Relaxed structures from a DFT study of interstitial H in amorphous In-La oxide (In:La = 5:1)

They can include metastable forms and reference structures, such as a clean host or a free molecule. Learned potentials proposed many of the starting structures, and made any amorphous part.

A periodic cell (HIn50La10O90, charge -1), relaxed in HSE06:
151
Lattice="12.749 0 0 0 12.749 0 0 0 12.749" pbc="T T T"
In 8.682 0.529 0.085
O 0.307 6.61 0.079
La 6.155 10.289 0.238
In 3.604 3.719 0.31
In 9.647 3.95 0.424
O 3.056 6.181 0.395
In 7.803 6.865 0.427
In 5.473 0.571 0.914
O 11.202 8.462 0.963
O 7.177 1.803 1.067
O 5.86 6.684 1.11
O 8.008 8.909 1.231
In 11.747 12.205 1.25
O 12.463 3.15 1.304
In 0.896 4.942 1.299
O 9.551 11.961 1.424
O 9.443 5.925 1.467
O 1.043 0.177 1.602
In 3.628 7.879 1.651
O 1.781 8.976 1.749
La 2.7 11.386 1.674
O 5.123 3.763 1.807
O 9.55 2.819 2.113
O 2.358 3.295 2.127
O 6.518 11.882 2.312
In 9.97 9.204 2.412
O 4.093 0.646 2.47
O 4.834 9.483 2.547
In 0.797 1.912 2.715
O 11.767 10.481 2.756
In 7.597 2.559 2.897
In 5.73 5.485 2.882
O 0.569 6.014 2.985
O 11.705 0.525 3.23
In 6.775 8.904 3.194
In 4.029 2.691 3.296
In 8.418 11.981 3.263
O 4.179 6.838 3.362
La 0.288 8.275 3.377
In 9.146 5.931 3.574
O 7.231 6.948 3.675
O 10.577 7.648 3.692
O 8.558 9.977 3.696
In 10.638 2.27 3.881
O 7.36 4.356 3.85
O 8.758 1.146 4.043
In 5.387 12.546 4.03
O 5.883 1.883 4.138
O 12.672 2.829 4.339
O 10.441 4.422 4.305
O 3.624 11.448 4.388
In 12.556 4.872 4.486
In 11.872 11.569 4.54
O 4.54 4.428 4.613
O 2.669 1.793 4.749
O 2.274 8.268 4.847
In 3.997 9.452 4.902
In 3.276 6.241 5.086
O 7.122 11.999 5.134
O 6.034 9.103 5.21
O 12.17 9.445 5.432
O 1.707 4.98 5.521
In 6.169 3.408 5.648
O 9.105 6.502 5.739
O 0.865 11.625 5.744
O 10.19 11.838 5.686
In 10.664 7.961 5.794
In 2.539 12.747 5.796
O 11.976 6.188 6.003
In 8.697 0.588 6.16
O 10.335 2.058 6.151
In 2.576 3.181 6.305
La 6.933 6.991 6.295
In 7.448 10.444 6.471
La 9.962 4.584 6.652
O 8.953 9.028 6.722
In 1.087 9.625 6.722
O 4.448 6.659 6.846
O 7.113 1.799 6.873
O 7.497 4.526 6.856
O 4.618 2.989 7.042
O 3.201 9.701 6.991
O 4.192 12.59 6.982
O 1.282 1.732 7.446
In 0.686 5.655 7.497
In 11.885 1.925 7.591
O 12.038 4.038 7.719
O 1.405 7.678 7.759
O 11.306 8.182 7.835
La 10.653 10.905 7.827
O 8.358 11.977 7.84
O 6.126 9.93 7.928
O 2.285 4.369 7.985
In 5.333 1.215 8.101
In 3.409 7.762 8.277
In 4.271 10.939 8.35
In 7.874 3.02 8.451
O 7.468 7.306 8.61
O 0.223 10.267 8.627
In 9.474 7.898 8.654
O 11.517 0.275 8.852
O 9.884 2.852 8.937
O 9.717 5.77 9.044
La 4.375 4.434 9.124
In 1.769 2.548 9.381
In 0.01 8.229 9.39
O 3.913 1.997 9.468
O 9.596 9.762 9.49
O 5.365 12.297 9.532
O 6.78 4.34 9.615
O 0.182 5.996 9.644
O 4.318 9.089 9.599
O 6.996 1.57 9.659
In 6.439 8.81 9.669
In 11.324 4.531 9.768
O 2.808 11.454 9.93
In 7.449 12.17 9.939
O 3.458 6.438 10.019
O 12.38 2.731 10.183
H 2.395 3.941 10.318
In 7.977 5.895 10.324
In 10.487 1.357 10.436
La 0.439 11.878 10.611
In 3.784 0.387 10.918
O 1.551 8.32 10.934
O 7.24 10.199 10.933
O 9.329 12.364 10.925
O 1.697 1.109 11.036
O 6.498 7.255 11.122
O 11.588 8.398 11.08
In 1.672 6.12 11.237
In 3.084 9.747 11.198
O 4.812 4.498 11.535
La 6.621 2.93 11.648
O 9.115 7.366 11.568
La 9.742 9.86 11.704
O 10.979 4.784 11.829
O 9.181 2.301 11.858
In 4.755 6.581 11.925
O 11.737 0.769 12.164
In 0.317 2.375 12.187
O 7.892 4.854 12.231
O 6.84 12.512 12.186
O 4.462 1.852 12.341
O 1.637 4.094 12.28
O 11.805 10.853 12.349
In 10.976 6.78 12.427
O 1.651 10.692 12.382
O 4.335 8.734 12.523
In 0.305 9.018 12.67
O 4.228 11.751 12.673

A periodic cell (HIn50La10O90, charge -1), relaxed in r2SCAN:
151
Lattice="12.749 0 0 0 12.749 0 0 0 12.749" pbc="T T T"
In 8.694 0.462 0.142
O 0.405 6.588 0.066
La 6.137 10.105 0.216
In 3.65 3.576 0.358
In 7.812 6.797 0.429
In 9.687 3.921 0.458
O 3.091 5.904 0.803
O 11.219 8.421 0.917
In 5.512 0.395 0.958
O 7.184 1.669 1.099
O 5.87 6.645 1.133
O 8.049 8.869 1.178
In 11.768 12.197 1.243
In 1.137 4.987 1.294
O 12.547 3.28 1.367
O 9.48 5.914 1.47
O 9.58 11.867 1.453
O 1.039 0.239 1.637
In 3.504 7.885 1.669
O 1.689 8.967 1.73
O 5.244 3.67 1.84
La 2.657 11.395 1.813
O 9.509 2.808 2.143
O 2.409 3.218 2.138
In 9.965 9.187 2.37
O 6.536 11.765 2.375
O 4.103 0.569 2.498
O 4.795 9.461 2.544
O 11.805 10.473 2.703
In 0.775 1.941 2.798
In 7.512 2.567 2.892
In 5.699 5.491 2.921
O 11.652 0.553 3.216
O 0.988 5.936 3.211
In 6.791 8.934 3.219
In 4.049 2.624 3.34
O 4.143 6.912 3.322
In 8.46 11.968 3.344
La 0.173 8.251 3.403
In 9.096 5.928 3.594
O 7.193 6.947 3.646
O 10.547 7.625 3.694
O 8.602 9.949 3.686
In 10.577 2.282 3.933
O 7.344 4.34 3.929
O 8.692 1.178 4.057
In 5.386 12.467 4.09
O 5.857 1.847 4.212
O 10.447 4.446 4.318
O 12.639 2.807 4.446
O 3.624 11.353 4.413
In 12.551 4.858 4.548
In 11.802 11.58 4.511
O 4.485 4.418 4.564
In 3.002 6.07 4.736
O 2.647 1.797 4.799
O 1.983 8.556 4.8
In 4.007 9.229 4.827
O 6.101 9.233 5.196
O 7.114 12.016 5.189
O 11.96 9.524 5.471
O 10.074 11.881 5.598
In 6.166 3.442 5.676
O 9.026 6.493 5.735
O 0.805 11.647 5.684
In 2.536 12.679 5.746
O 1.697 4.876 5.786
O 4.278 7.261 5.925
In 10.522 7.976 5.861
O 11.995 6.244 6.012
In 8.617 0.589 6.179
O 10.252 2.08 6.187
In 2.548 3.078 6.497
La 6.908 7.093 6.5
In 1.041 9.625 6.578
In 7.309 10.444 6.555
La 9.94 4.638 6.708
O 8.874 9.114 6.692
O 7.044 1.802 6.913
O 7.493 4.514 6.949
O 3.149 9.842 6.962
O 4.184 12.694 6.987
O 4.604 3.103 7.129
O 1.255 1.65 7.501
In 11.826 1.891 7.613
In 0.684 5.651 7.582
O 12.056 4.011 7.717
O 1.514 7.647 7.743
La 10.562 10.771 7.73
In 3.597 7.896 7.758
O 11.266 8.166 7.88
O 5.865 9.724 7.945
O 8.231 11.941 7.882
In 5.311 1.277 8.188
In 4.191 11.033 8.32
O 2.226 4.239 8.401
In 7.933 2.932 8.479
O 5.165 6.722 8.46
O 0.226 10.278 8.528
O 7.819 7.338 8.747
O 11.499 0.217 8.881
O 9.945 2.739 8.959
O 9.78 5.606 9.144
La 4.513 4.612 9.15
In 9.814 7.793 9.283
In 0.129 8.284 9.336
In 1.743 2.448 9.464
O 3.862 2.045 9.584
In 6.322 8.511 9.624
O 9.602 9.866 9.559
O 5.316 12.288 9.554
O 7.014 1.488 9.703
O 6.809 4.205 9.665
O 0.167 6.03 9.655
In 11.4 4.46 9.812
O 4.052 8.793 9.778
O 2.789 11.432 9.918
In 7.416 12.051 9.967
O 12.453 2.68 10.213
H 3.765 7.953 10.2
In 7.949 5.802 10.327
In 10.466 1.284 10.472
La 0.368 11.829 10.524
O 7.072 10.046 10.839
O 11.427 8.246 10.875
In 3.762 0.358 10.969
O 1.455 8.539 11.001
O 9.3 12.309 10.986
O 1.69 1.042 11.074
In 1.799 6.188 11.158
O 6.422 7.106 11.207
In 3.044 9.93 11.389
O 4.796 4.41 11.533
O 9.117 7.293 11.531
La 6.648 2.844 11.701
La 9.671 9.9 11.759
O 9.18 2.252 11.895
O 11.065 4.703 11.882
O 1.778 3.929 12.076
In 4.673 6.438 12.113
O 11.722 0.77 12.219
O 6.866 12.33 12.233
In 0.332 2.36 12.276
O 7.907 4.786 12.264
O 11.752 10.813 12.286
O 4.511 1.724 12.41
In 11.04 6.719 12.405
O 4.211 8.617 12.545
O 1.563 10.859 12.507
In 0.294 9.077 12.73
O 4.194 11.602 12.65

A periodic cell (HIn50La10O90, charge -1), relaxed in HSE06:
151
Lattice="12.749 0 0 0 12.749 0 0 0 12.749" pbc="T T T"
O 0.394 6.586 0.016
In 0.3 9.083 0.002
In 8.664 0.469 0.132
La 6.142 10.134 0.24
In 3.639 3.578 0.354
In 7.826 6.794 0.436
In 9.672 3.931 0.465
O 3.06 5.94 0.751
O 11.196 8.422 0.872
In 5.5 0.425 0.952
O 7.172 1.695 1.099
O 5.9 6.615 1.133
O 8.03 8.861 1.193
In 11.75 12.189 1.241
O 12.552 3.277 1.302
In 1.118 4.999 1.259
O 9.57 11.906 1.436
O 9.431 5.893 1.509
O 1.021 0.212 1.653
In 3.488 7.877 1.691
O 1.682 8.965 1.736
O 5.191 3.674 1.843
La 2.656 11.409 1.8
O 2.399 3.211 2.144
O 9.527 2.817 2.152
In 9.973 9.152 2.368
O 6.53 11.781 2.358
O 4.106 0.574 2.495
O 4.8 9.393 2.622
In 0.742 1.956 2.727
O 11.771 10.464 2.708
In 7.548 2.546 2.9
In 5.72 5.461 2.908
O 0.865 5.949 3.138
O 11.641 0.541 3.215
In 4.043 2.619 3.343
O 4.085 6.769 3.261
In 6.806 8.905 3.255
In 8.448 11.959 3.306
La 0.195 8.258 3.435
In 9.09 5.913 3.616
O 7.178 6.926 3.687
O 10.549 7.624 3.702
O 8.606 9.956 3.65
In 10.585 2.272 3.943
O 7.344 4.318 3.906
O 8.713 1.146 4.051
In 5.417 12.486 4.072
O 5.874 1.844 4.197
O 10.436 4.435 4.343
O 12.641 2.825 4.372
O 3.681 11.384 4.433
In 12.543 4.865 4.525
In 11.808 11.578 4.513
O 4.534 4.38 4.599
In 3.107 5.997 4.798
O 1.986 8.676 4.784
In 4.02 9.274 4.848
O 2.707 1.807 4.852
O 6.122 9.226 5.229
O 7.133 12 5.178
O 11.971 9.525 5.477
In 6.186 3.41 5.687
O 0.831 11.659 5.653
O 10.136 11.902 5.664
In 2.561 12.681 5.732
O 1.714 4.869 5.765
O 9.033 6.499 5.75
O 4.274 7.314 5.895
In 10.526 7.981 5.858
O 12.005 6.225 6.008
In 8.631 0.572 6.176
O 10.258 2.079 6.195
In 2.563 3.075 6.523
La 6.918 7.103 6.507
In 1.054 9.658 6.571
In 7.316 10.449 6.573
La 9.95 4.636 6.706
O 8.885 9.129 6.684
O 7.051 1.775 6.922
O 7.529 4.473 6.932
O 3.159 9.844 6.995
O 4.136 12.706 7.048
O 4.625 3.111 7.156
O 1.223 1.69 7.51
In 11.805 1.9 7.648
In 0.684 5.643 7.572
O 12.04 4.019 7.732
O 1.519 7.638 7.729
La 10.566 10.762 7.742
In 3.59 7.895 7.754
O 11.256 8.17 7.868
O 8.23 11.941 7.887
O 5.879 9.755 7.981
In 5.303 1.286 8.203
In 4.193 11.04 8.344
O 2.236 4.245 8.39
O 5.139 6.691 8.394
In 7.931 2.926 8.477
O 0.225 10.274 8.519
O 7.8 7.35 8.75
O 11.512 0.225 8.915
O 9.935 2.724 8.975
La 4.512 4.617 9.168
O 9.768 5.615 9.15
In 9.8 7.797 9.252
In 0.124 8.281 9.314
In 1.739 2.453 9.451
O 3.845 2.046 9.585
O 0.167 6.035 9.636
In 6.332 8.537 9.642
O 9.574 9.858 9.554
O 5.317 12.302 9.566
O 7.003 1.502 9.709
O 6.813 4.21 9.656
In 11.395 4.478 9.811
O 4.063 8.765 9.789
O 2.811 11.411 9.954
In 7.406 12.058 9.97
O 12.463 2.715 10.209
H 3.781 7.919 10.193
In 7.943 5.808 10.326
In 10.459 1.271 10.487
La 0.385 11.82 10.54
O 11.392 8.234 10.816
O 7.066 10.058 10.871
In 3.76 0.362 10.969
O 1.687 1.035 11.049
O 1.42 8.566 10.998
O 9.276 12.31 10.989
In 1.809 6.209 11.141
O 6.396 7.093 11.174
In 3.045 9.899 11.401
O 4.801 4.418 11.544
O 9.097 7.302 11.543
La 6.648 2.862 11.692
La 9.678 9.889 11.737
O 9.187 2.246 11.912
O 11.019 4.728 11.87
O 1.788 3.92 12.079
In 4.69 6.438 12.14
O 11.749 0.754 12.196
In 0.338 2.359 12.236
O 6.848 12.343 12.245
O 7.911 4.787 12.251
In 11.048 6.738 12.343
O 11.762 10.802 12.283
O 4.51 1.735 12.394
O 1.581 10.849 12.518
O 4.225 8.634 12.585
O 4.196 11.614 12.683

A periodic cell (HIn50La10O90, charge -1), relaxed in r2SCAN:
151
Lattice="12.749 0 0 0 12.749 0 0 0 12.749" pbc="T T T"
In 8.674 0.524 0.121
O 0.25 6.61 0.211
La 6.112 10.184 0.174
In 3.618 3.631 0.307
In 9.668 3.933 0.419
In 7.79 6.849 0.442
O 2.948 6.076 0.55
O 11.11 8.537 0.88
In 5.495 0.48 0.954
O 7.169 1.766 1.078
O 5.853 6.747 1.205
O 7.984 8.905 1.203
In 11.727 12.233 1.236
O 12.535 3.227 1.307
In 1.049 4.968 1.348
O 9.54 11.918 1.441
O 1.023 0.263 1.528
O 9.481 5.948 1.455
In 3.462 7.895 1.697
O 1.657 9.008 1.711
La 2.655 11.43 1.709
O 5.154 3.809 1.831
O 9.557 2.799 2.096
O 2.38 3.305 2.096
In 9.915 9.239 2.412
O 6.481 11.85 2.375
O 4.072 0.711 2.463
O 4.699 9.501 2.578
In 0.791 1.932 2.745
O 11.754 10.509 2.712
In 7.573 2.606 2.881
In 5.705 5.55 2.973
O 0.675 6.007 3.079
O 11.688 0.569 3.198
In 6.71 8.934 3.214
In 4.043 2.743 3.332
In 8.409 12.005 3.334
O 4.002 6.825 3.364
La 0.178 8.276 3.401
In 9.133 5.941 3.594
O 7.209 6.986 3.705
O 10.527 7.682 3.703
O 8.494 9.984 3.695
In 10.621 2.304 3.909
O 7.413 4.392 3.876
O 8.72 1.212 4.049
In 5.34 12.623 4.074
O 5.884 1.951 4.17
O 10.484 4.447 4.312
O 12.687 2.816 4.394
O 3.539 11.591 4.377
In 11.807 11.607 4.517
In 12.612 4.871 4.566
O 4.622 4.501 4.665
In 3.916 9.556 4.746
O 2.714 1.884 4.805
O 1.971 8.805 4.761
In 3.392 6.248 5.241
O 5.942 9.172 5.203
O 7.066 12.076 5.162
O 11.964 9.577 5.511
O 10.03 11.86 5.542
In 6.247 3.47 5.689
O 1.75 4.927 5.712
O 9.136 6.474 5.738
O 0.752 11.756 5.773
In 2.477 0.075 5.864
In 10.591 7.984 5.875
O 12.034 6.26 6.035
In 8.657 0.62 6.167
O 10.334 2.063 6.166
In 2.615 3.173 6.474
La 7.13 7.203 6.523
In 7.34 10.5 6.476
O 8.84 9.085 6.625
In 1.059 9.71 6.597
La 10.02 4.611 6.705
O 7.077 1.813 6.897
O 7.594 4.513 6.948
O 3.207 9.882 6.876
O 4.174 12.68 7.03
O 4.661 3.124 7.133
O 1.346 1.664 7.459
In 11.905 1.9 7.599
In 0.757 5.684 7.558
In 3.62 7.9 7.599
O 12.135 4.018 7.704
La 10.588 10.808 7.722
O 1.498 7.719 7.755
O 11.267 8.214 7.897
O 6.017 9.839 7.916
O 8.298 11.972 7.85
In 5.314 1.28 8.181
O 5.299 6.792 8.169
O 2.283 4.28 8.377
In 4.232 10.964 8.373
In 7.957 2.953 8.471
O 0.261 10.307 8.574
O 11.516 0.238 8.849
O 7.861 7.411 8.8
O 9.977 2.771 8.934
La 4.593 4.711 9.091
O 9.812 5.646 9.146
In 9.848 7.835 9.331
In 0.14 8.298 9.34
In 1.809 2.489 9.442
O 4.072 8.95 9.535
O 3.903 2.084 9.595
In 6.258 8.559 9.588
O 9.662 9.919 9.565
O 5.33 12.304 9.568
O 7.028 1.511 9.674
O 6.847 4.249 9.656
O 0.211 6.015 9.661
In 11.414 4.473 9.796
O 2.776 11.48 9.922
In 7.425 12.059 9.927
H 3.462 7.434 10.072
O 12.495 2.699 10.158
In 7.977 5.847 10.331
In 10.451 1.293 10.431
O 3.378 6.49 10.35
La 0.402 11.879 10.527
O 7.088 10.072 10.835
O 11.449 8.251 10.899
In 3.782 0.363 10.966
O 9.286 12.34 10.975
O 1.717 1.11 11.085
O 1.446 8.363 11.058
O 6.433 7.141 11.174
In 3.041 9.78 11.211
In 1.526 6.153 11.349
O 4.791 4.474 11.528
O 9.1 7.349 11.552
La 6.616 2.877 11.659
O 9.157 2.294 11.841
La 9.673 9.954 11.773
O 11.055 4.74 11.862
O 1.726 4.037 12.016
In 4.744 6.495 12.142
O 11.688 0.795 12.171
In 0.319 2.369 12.221
O 6.852 12.407 12.219
O 7.882 4.838 12.277
O 11.78 10.862 12.292
O 4.49 1.794 12.388
O 1.624 10.777 12.386
In 10.942 6.749 12.489
O 4.222 8.653 12.544
In 0.261 9.101 12.731
O 4.207 11.692 12.675

A periodic cell (HIn50La10O90, charge -1), relaxed in HSE06:
151
Lattice="12.749 0 0 0 12.749 0 0 0 12.749" pbc="T T T"
In 8.642 0.522 0.11
O 0.239 6.597 0.192
La 6.111 10.209 0.185
In 3.62 3.628 0.306
In 9.652 3.942 0.421
In 7.794 6.848 0.446
O 2.943 6.107 0.546
In 5.486 0.51 0.949
O 11.102 8.54 0.856
O 7.163 1.788 1.078
O 12.545 3.232 1.25
O 5.87 6.71 1.196
O 7.967 8.903 1.205
In 11.719 12.222 1.235
In 1.054 4.975 1.341
O 9.539 11.954 1.423
O 9.463 5.952 1.465
O 1.009 0.218 1.561
In 3.466 7.899 1.705
O 1.657 9.004 1.722
La 2.665 11.43 1.698
O 5.112 3.813 1.843
O 9.56 2.842 2.118
O 2.368 3.29 2.09
In 9.924 9.211 2.411
O 6.485 11.878 2.357
O 4.078 0.715 2.466
O 4.725 9.475 2.598
In 0.752 1.938 2.677
O 11.729 10.502 2.726
In 7.59 2.598 2.888
In 5.704 5.538 2.971
O 0.647 6.01 3.064
O 11.671 0.564 3.195
In 6.727 8.919 3.23
In 4.033 2.741 3.338
O 3.989 6.788 3.344
In 8.401 12.006 3.295
La 0.195 8.286 3.425
In 9.131 5.933 3.602
O 7.209 6.976 3.709
O 10.535 7.68 3.708
O 8.505 9.999 3.656
In 10.623 2.306 3.917
O 7.404 4.385 3.858
O 8.735 1.187 4.041
In 5.37 12.635 4.054
O 5.894 1.953 4.164
O 12.687 2.837 4.321
O 10.482 4.449 4.333
O 3.601 11.592 4.391
In 11.815 11.609 4.521
In 12.614 4.877 4.561
O 4.633 4.492 4.673
O 1.986 8.838 4.752
In 3.935 9.559 4.761
O 2.765 1.888 4.851
In 3.405 6.231 5.233
O 5.953 9.16 5.215
O 7.085 12.057 5.151
O 11.983 9.564 5.511
O 10.1 11.885 5.62
In 6.245 3.457 5.695
O 1.753 4.918 5.715
O 9.137 6.482 5.742
O 0.793 11.743 5.729
In 2.505 0.065 5.838
In 10.594 7.985 5.875
O 12.04 6.251 6.035
In 8.666 0.608 6.162
O 10.333 2.073 6.174
In 2.624 3.176 6.492
La 7.139 7.218 6.531
In 7.34 10.508 6.498
O 8.832 9.092 6.608
In 1.069 9.719 6.595
La 10.02 4.617 6.699
O 7.079 1.792 6.9
O 7.618 4.476 6.931
O 3.213 9.87 6.891
O 4.131 12.682 7.082
O 4.673 3.132 7.153
O 1.31 1.7 7.461
In 11.878 1.916 7.634
In 0.757 5.674 7.556
In 3.61 7.889 7.593
O 12.108 4.033 7.718
La 10.592 10.804 7.742
O 1.492 7.711 7.756
O 11.248 8.22 7.893
O 6.018 9.856 7.935
O 8.297 11.97 7.854
O 5.281 6.769 8.13
In 5.305 1.282 8.187
O 2.292 4.283 8.378
In 4.226 10.96 8.389
In 7.954 2.943 8.466
O 0.257 10.3 8.571
O 7.847 7.422 8.803
O 11.527 0.246 8.879
O 9.965 2.754 8.955
La 4.593 4.715 9.102
O 9.796 5.652 9.154
In 9.834 7.834 9.32
In 0.128 8.294 9.328
In 1.81 2.481 9.417
O 4.074 8.933 9.537
O 3.89 2.075 9.588
O 6.851 4.25 9.647
In 6.257 8.574 9.599
O 9.646 9.909 9.568
O 5.328 12.307 9.57
O 7.015 1.52 9.676
O 0.214 6.015 9.657
In 11.404 4.49 9.796
In 7.413 12.062 9.927
O 2.79 11.46 9.952
O 12.514 2.74 10.148
H 3.473 7.418 10.071
In 7.963 5.853 10.33
In 10.443 1.276 10.447
O 3.377 6.486 10.365
La 0.419 11.878 10.547
O 11.425 8.232 10.87
O 7.076 10.081 10.85
In 3.784 0.365 10.964
O 9.264 12.338 10.977
O 1.717 1.111 11.065
O 6.408 7.128 11.148
O 1.42 8.367 11.058
In 3.034 9.748 11.211
In 1.522 6.157 11.345
O 4.799 4.475 11.538
La 6.621 2.892 11.65
O 9.082 7.355 11.561
La 9.682 9.943 11.757
O 9.166 2.282 11.864
O 11.015 4.755 11.852
O 1.74 4.055 12.032
O 11.725 0.786 12.145
In 0.323 2.389 12.176
In 4.746 6.492 12.153
O 6.833 12.419 12.225
O 7.886 4.838 12.265
O 11.79 10.852 12.292
O 4.496 1.806 12.372
O 1.638 10.758 12.393
In 10.937 6.756 12.467
O 4.232 8.669 12.558
In 0.268 9.1 12.745
O 4.208 11.718 12.7

A periodic cell (In50La10O90), relaxed in r2SCAN:
150
Lattice="12.749 0 0 0 12.749 0 0 0 12.749" pbc="T T T"
In 8.684 0.547 0.105
O 0.291 6.604 0.179
La 6.13 10.267 0.217
In 3.653 3.694 0.269
In 9.636 3.948 0.405
In 7.749 6.866 0.407
O 3.001 6.097 0.536
In 5.484 0.54 0.925
O 11.185 8.495 0.907
O 7.179 1.792 1.069
O 5.779 6.724 1.101
O 8.025 8.913 1.168
In 11.76 12.235 1.232
O 12.562 3.254 1.33
In 1.092 4.977 1.298
O 9.467 5.964 1.415
O 9.563 11.92 1.407
O 1.052 0.255 1.549
In 3.621 7.91 1.64
La 2.684 11.413 1.702
O 5.19 3.773 1.789
O 1.742 8.971 1.763
O 9.541 2.821 2.096
O 2.409 3.314 2.064
O 6.509 11.872 2.316
In 9.948 9.21 2.39
O 4.075 0.646 2.468
O 4.806 9.544 2.501
O 11.793 10.484 2.72
In 0.834 1.932 2.761
In 7.561 2.59 2.89
In 5.726 5.527 2.899
O 11.713 0.549 3.211
O 1.034 5.938 3.205
In 6.754 8.927 3.177
In 4.046 2.692 3.281
In 8.425 11.997 3.271
O 4.246 7.035 3.45
La 0.208 8.297 3.39
In 9.139 5.954 3.551
O 7.249 6.96 3.558
O 10.602 7.641 3.668
O 8.543 9.978 3.677
In 10.623 2.284 3.875
O 7.341 4.367 3.905
O 8.732 1.181 4.023
In 5.351 12.539 4.05
O 5.857 1.903 4.158
O 10.463 4.453 4.263
O 12.675 2.83 4.383
O 3.581 11.415 4.377
O 4.432 4.492 4.516
In 12.544 4.865 4.541
In 11.847 11.578 4.523
In 2.857 6.099 4.565
O 2.624 1.812 4.712
In 3.97 9.376 4.826
O 2.165 8.251 4.854
O 7.102 12.036 5.117
O 6.015 9.113 5.177
O 12.099 9.452 5.451
In 6.158 3.475 5.64
O 10.123 11.867 5.606
O 9.08 6.494 5.688
O 0.859 11.575 5.693
In 2.5 -0.001 5.787
O 1.696 4.912 5.759
In 10.592 7.963 5.855
O 12.008 6.235 6.011
In 8.657 0.613 6.144
O 10.293 2.09 6.125
In 2.546 3.107 6.408
In 7.424 10.472 6.431
La 6.989 7.133 6.472
O 8.944 9.114 6.63
La 9.942 4.622 6.667
In 1.107 9.575 6.657
O 7.057 1.816 6.854
O 7.509 4.528 6.904
O 4.585 3.038 7.021
O 3.237 9.638 6.959
O 4.193 12.608 6.951
O 1.281 1.61 7.393
O 4.803 6.516 7.42
In 11.839 1.889 7.566
In 0.689 5.628 7.583
O 12.053 4.005 7.687
La 10.589 10.796 7.75
O 1.455 7.638 7.776
O 8.321 11.994 7.832
O 11.259 8.16 7.893
O 6.113 9.82 7.869
In 5.304 1.241 8.11
O 2.197 4.188 8.331
In 3.467 7.79 8.306
In 4.282 10.921 8.31
In 7.918 2.964 8.432
O 0.261 10.254 8.572
O 7.737 7.364 8.717
O 11.534 0.234 8.848
O 9.938 2.758 8.909
La 4.503 4.629 9.001
O 9.75 5.636 9.112
In 9.783 7.799 9.274
In 1.753 2.406 9.381
In 0.081 8.261 9.361
O 3.874 2.051 9.51
O 9.584 9.853 9.54
O 5.348 12.289 9.508
O 6.992 1.54 9.641
O 6.796 4.266 9.603
O 4.338 9.134 9.649
O 0.153 5.993 9.667
In 6.491 8.779 9.65
In 11.354 4.453 9.788
O 2.776 11.473 9.879
In 7.453 12.155 9.92
O 3.355 6.454 10.113
O 12.457 2.692 10.168
In 7.928 5.835 10.315
In 10.488 1.311 10.435
La 0.421 11.859 10.527
In 3.794 0.362 10.919
O 11.438 8.269 10.922
O 7.223 10.202 10.925
O 1.476 8.372 11.012
O 9.325 12.354 10.961
O 1.711 1.101 11.061
O 6.449 7.214 11.106
In 3.073 9.8 11.207
In 1.592 6.151 11.26
O 4.801 4.51 11.472
O 9.09 7.34 11.503
La 6.601 2.896 11.633
O 9.163 2.312 11.821
La 9.701 9.952 11.766
O 11.036 4.741 11.853
In 4.68 6.579 11.922
O 1.73 4.057 12.022
O 11.712 0.805 12.194
In 0.333 2.386 12.225
O 6.836 12.515 12.171
O 4.468 1.823 12.348
O 7.856 4.851 12.255
O 11.814 10.85 12.3
O 1.647 10.748 12.401
In 10.95 6.748 12.46
O 4.271 8.691 12.509
O 4.216 11.721 12.644
In 0.306 9.072 12.725
